DFT results

Within r²SCAN, Sb_Sn (site 2 of 2) in CaPd₁₂Sn₃ (P4/mmm) (1 in 6) is found to have a lattice constant a of 4.032 Å, a lattice constant c of 16.05 Å, a mean distance from the doped site to its 12 nearest neighbours of 2.826 Å and a change in volume per atom of 0.097 %.
the (11-20) Co₃Zn surface (P-6m2) (7.5 Å film) was studied in r²SCAN, where its surface energy equals 2.01 J/m2.
Within r²SCAN+D3(BJ), Nb₅C₄N (R-3m) is found to have a density of states within about 0.4 eV of the Fermi level of 0.374 states/eV per atom.
AgAu3Hg4Se2S2 (P1) was studied in HSE06 (remark: doubtful: it includes the strain energy of another functional's geometry), where its energy of mixing from AgAu3Hg4S4 and AgAu3Hg4Se4 in the P-1 structure equals 1.224 meV/atom.